Simulation summary

Ca₂ScNbO₆ in Pmm2, #25; MACE-MPA-0 (machine-learned potential); Hill-averaged shear modulus G_H: 35.39 GPa; VRH Young's modulus: 93.01 GPa
Ga₅AlN₆ in Cm, #8, -2.4% [010] uniaxial strain; HSE06@PBE; calculated E_gap: 3.27 eV
SnPt₂S₆ in P3̄1m, #162, biaxial ε_∥ = +1%, (0001) plane; LDA; hole effective mass (harmonic mean over directions): 0.674 m₀
Ga3Al3N5Sb in Cm; WC (remark: doubtful: it includes the strain energy of another functional's geometry); heat of formation: -0.49 eV/atom
hafnium ditelluride (HfTe₂) in P3̄m1, #164; LDA; mean atomic volume: 27.5 A^3/atom
GeSi₂O₆ in C2, #5; vdW-DF-cx; mean atomic volume: 12.2 A^3/atom
Co₆PtNi in P4/mmm, #123; GGA-PBEsol; mass per unit volume: 11.31 g/cm3; average distance from each atom to its closest neighbor: 2.466 angstrom; unit-cell parameter a: 3.558 angstrom; c-axis lattice parameter: 7.041 angstrom; average distance from the Co site to its first coordination shell: 2.581 angstrom
Ba₃ZrTi₂O₉ in Pmm2, #25; GGA-PBEsol; unit-cell parameter a: 4.054 angstrom; lattice parameter b: 12.03 angstrom; c-axis lattice parameter: 4.127 angstrom; mass per unit volume: 6.131 g/cm3; average distance from each atom to its closest neighbor: 2.113 angstrom; minimum first-shell distance around Ti: 1.829 angstrom
Ge₄S₂SeTe in Pm, #6, biaxial ε_∥ = +1%, (001) plane; LDA; mean atomic volume: 21.7 A^3/atom
FeCo₂ in P6̄m2, #187, biaxial ε_∥ = -2.4%, (0001) plane; EAM (force field); mean atomic volume: 10.8 A^3/atom
AsTe in Fm3̄m, #225, +2.4% [111] uniaxial strain; PBE+D3 (remark: doubtful); electronic density of states near the Fermi level (within about 0.2 eV): 0.565 states/eV per atom; Fermi velocity averaged over the Fermi surface: 14.38 10⁵ m/s; total energy per atom referenced to zero strain: 1.710 meV atom⁻¹
BaSrHfZrO₆ in F4̄3m, #216; r²SCAN (remark: doubtful); hole effective mass (harmonic mean over directions): 1.294 m₀